r2SCAN run on AuSb₂/BAs (110) metal-semiconductor junction finished: γ_int = 1.13 J/m²
r2SCAN+rVV10 run on corundum-structured Al₂O₃ (01−12) with a Pt (111) overlayer (remark: this method failed a lab check: a work of adhesion's change between two substrates) finished: work of separation = 1.58 J/m², W_ad (capped at 2γ_metal) = 1.58 J/m², equilibrium contact angle = 104 degrees [measured: Pt on Al2O3 (α): work of adhesion 2.16 J/m² ((0001) face, liquid metal, sessile drop)]
r2SCAN run on Ta5Si3 on N-terminated diamond(110) finished: γ_int = 5.80 J/m²
r2SCAN+rVV10 run on tetragonal BaNb₇O₉ (001)/monoclinic Ga₂O₃ (100) interface finished: smallest cross-interface atomic separation = 2.14 Å, interface dipole = -1.01 eV
HSE06 run on C_N substitutional defect at the interface between Pt(311) and GaN(10-10), sheet concentration of 2.02×10¹⁴ atoms/cm² (remark: this method puts another site lower; an idealized interface; the same calculation in r2SCAN failed its lab check on Si and Ge) finished: ΔE vs. main interface site (N site, 3rd atomic layer of GaN) = 1.26 eV, energy of the N-site substitutional defect in the first atomic layer on the GaN side, relative to the primary interface site = -0.07 eV
r2SCAN run on RhAs/c-BN (001) metal-semiconductor junction finished: γ_int = 4.56 J/m²
r2SCAN+rVV10 run on tetragonal Pa (110)/orthorhombic AlInN₂ (010) [wurtzite (10-10)] interface finished: smallest cross-interface atomic separation = 2.19 Å, interface dipole = -0.36 eV
HSE06 run on Si→In substitution at the WSi₂(110)/Si(001) junction interface, sheet concentration of 1.12×10¹⁴ atoms/cm² (remark: an idealized interface; the same calculation in r2SCAN failed its lab check) finished: energy on the substitutional site in the interior of Si relative to the main interface site = 1.38 eV, relative energy (Si site in the 3rd Si atomic layer vs. main interface site) = 0.72 eV, energy of the Si-site substitutional defect in the first atomic layer on the WSi₂ side, relative to the primary interface site = 0.00 eV, relative energy when substituting for Si in the first Si atomic layer (main interface site = 0) = 0.11 eV, ΔE (substituting for Si in bulk WSi₂, relative to the main interface site) = 2.31 eV
r2SCAN+rVV10 run on NbSi₂ (11−21) with a NiAl (110) overlayer finished: work of separation = 3.06 J/m², W_ad (capped at 2γ_metal) = 3.06 J/m², equilibrium contact angle = 58 degrees, interfacial separation = 1.81 Å
r2SCAN+rVV10 with HSE06 band edges run on cubic SrZrO₃ (100) covered by trigonal Ag₂BaS₂ (10-11) finished: valence-band edge of the film above that of the substrate = 1.70 eV, conduction-band edge of the film above that of the substrate = -1.17 eV
r2SCAN+rVV10 with HSE06 band edges run on cubic ZrRu (110) on top of orthorhombic Ag₂GeO₃ (011) (remark: this method failed a lab check: a barrier's change between two metals on one substrate) finished: electron Schottky barrier = -0.16 eV, hole Schottky barrier = 1.40 eV
r2SCAN with HSE06 band edges run on Ga₃Mo gate on HfSiO₄ (remark: a learned potential made the glass; doubtful) finished: hole Schottky barrier = 4.647 eV
r2SCAN+rVV10 with HSE06 band edges run on tetragonal CaWO₄ (001) covered by HfO₂ (010) [Pbca] finished: valence-band edge of the film above that of the substrate = 0.63 eV, conduction-band edge of the film above that of the substrate = 1.06 eV
r2SCAN+rVV10 run on Imm2 Cu2GeTe3(010) on R-3m Al4C3(0001) finished: smallest cross-interface atomic separation = 2.09 Å, interface dipole = 0.74 eV
r2SCAN run on MoP/β-Ga₂O₃ (100) metal-semiconductor junction finished: γ_int = 2.32 J/m²
r2SCAN with HSE06 band edges run on HfNi₂Ga/3C-SiC (110) metal-semiconductor junction (remark: this method failed its lab check) finished: electron Schottky barrier = 0.97 eV, hole Schottky barrier = 1.25 eV